At the G0W0@ωB97X-D3(BJ)//ωB97X-D3(BJ) level, gaseous GaCl(OMe) (name: chloro(methoxo)gallium) (remark: not checked against measurements) shows a binding energy of occupied level 1 counted down from the HOMO, degenerate levels counted once of 8.9 eV, a binding energy of occupied level 2 counted down from the HOMO, degenerate levels counted once of 10.9 eV, a binding energy of occupied level 3 counted down from the HOMO, degenerate levels counted once of 11.2 eV, a binding energy of occupied level 4 counted down from the HOMO, degenerate levels counted once of 11.8 eV, a binding energy of occupied level 5 counted down from the HOMO, degenerate levels counted once of 11.9 eV and a binding energy of occupied level 6 counted down from the HOMO, degenerate levels counted once of 11.9 eV.

At the G0W0@ωB97X-D3(BJ)//ωB97X-D3(BJ) level, gaseous nBu (name: butyl radical) (remark: not checked against measurements) shows a binding energy of occupied level 1 counted down from the HOMO, degenerate levels counted once of 8.5 eV, a binding energy of occupied level 2 counted down from the HOMO, degenerate levels counted once of 12.1 eV, a binding energy of occupied level 3 counted down from the HOMO, degenerate levels counted once of 12.4 eV, a binding energy of occupied level 4 counted down from the HOMO, degenerate levels counted once of 13.5 eV, a binding energy of occupied level 5 counted down from the HOMO, degenerate levels counted once of 13.8 eV and a binding energy of occupied level 6 counted down from the HOMO, degenerate levels counted once of 14.1 eV.

According to G0W0@ωB97X-D3(BJ)//ωB97X-D3(BJ), gaseous Fe(chd)(CO)3 (name: tricarbonyl(1,3-cyclohexadiene)iron) (remark: not checked against measurements) has a binding energy of occupied level 1 counted down from the HOMO, degenerate levels counted once of 8.0 eV, a binding energy of occupied level 2 counted down from the HOMO, degenerate levels counted once of 8.4 eV, a binding energy of occupied level 3 counted down from the HOMO, degenerate levels counted once of 8.6 eV, a binding energy of occupied level 4 counted down from the HOMO, degenerate levels counted once of 8.8 eV, a binding energy of occupied level 5 counted down from the HOMO, degenerate levels counted once of 9.0 eV and a binding energy of occupied level 6 counted down from the HOMO, degenerate levels counted once of 11.2 eV.

At the G0W0@ωB97X-D3(BJ)//ωB97X-D3(BJ) level, gaseous SiHMe (name: hydrido(methyl)silicon) shows a binding energy of occupied level 1 counted down from the HOMO, degenerate levels counted once of 8.8 eV, a binding energy of occupied level 2 counted down from the HOMO, degenerate levels counted once of 11.5 eV, a binding energy of occupied level 3 counted down from the HOMO, degenerate levels counted once of 14.5 eV and a binding energy of occupied level 4 counted down from the HOMO, degenerate levels counted once of 16.2 eV.

At the G0W0@ωB97X-D3(BJ)//ωB97X-D3(BJ) level, gaseous Ru(C4H6)(CO) (name: (butadiene)(carbonyl)ruthenium) (remark: not checked against measurements) shows a binding energy of occupied level 1 counted down from the HOMO, degenerate levels counted once of 7.8 eV, a binding energy of occupied level 2 counted down from the HOMO, degenerate levels counted once of 8.3 eV, a binding energy of occupied level 3 counted down from the HOMO, degenerate levels counted once of 9.0 eV, a binding energy of occupied level 4 counted down from the HOMO, degenerate levels counted once of 10.1 eV, a binding energy of occupied level 5 counted down from the HOMO, degenerate levels counted once of 11.5 eV and a binding energy of occupied level 6 counted down from the HOMO, degenerate levels counted once of 13.1 eV.

At the G0W0@ωB97X-D3(BJ)//ωB97X-D3(BJ) level, gaseous TaHF3 (name: trifluorohydridotantalum) (remark: not checked against measurements) shows a binding energy of occupied level 1 counted down from the HOMO, degenerate levels counted once of 8.3 eV, a binding energy of occupied level 2 counted down from the HOMO, degenerate levels counted once of 12.3 eV, a binding energy of occupied level 3 counted down from the HOMO, degenerate levels counted once of 12.5 eV, a binding energy of occupied level 4 counted down from the HOMO, degenerate levels counted once of 15.4 eV, a binding energy of occupied level 5 counted down from the HOMO, degenerate levels counted once of 15.7 eV and a binding energy of occupied level 6 counted down from the HOMO, degenerate levels counted once of 16.3 eV.

According to G0W0@ωB97X-D3(BJ)//ωB97X-D3(BJ), gaseous NF3 (name: nitrogen trifluoride) has a binding energy of occupied level 1 counted down from the HOMO, degenerate levels counted once of 13.7 eV, a binding energy of occupied level 2 counted down from the HOMO, degenerate levels counted once of 16.1 eV, a binding energy of occupied level 3 counted down from the HOMO, degenerate levels counted once of 16.5 eV and a binding energy of occupied level 4 counted down from the HOMO, degenerate levels counted once of 17.8 eV.

At the G0W0@ωB97X-D3(BJ)//ωB97X-D3(BJ) level, gaseous TiF4(OMe2) (name: (dimethyl ether)tetrafluorotitanium) (remark: not checked against measurements) shows a binding energy of occupied level 1 counted down from the HOMO, degenerate levels counted once of 11.9 eV, a binding energy of occupied level 2 counted down from the HOMO, degenerate levels counted once of 13.7 eV, a binding energy of occupied level 3 counted down from the HOMO, degenerate levels counted once of 14.2 eV, a binding energy of occupied level 4 counted down from the HOMO, degenerate levels counted once of 14.3 eV, a binding energy of occupied level 5 counted down from the HOMO, degenerate levels counted once of 14.7 eV and a binding energy of occupied level 6 counted down from the HOMO, degenerate levels counted once of 15.0 eV.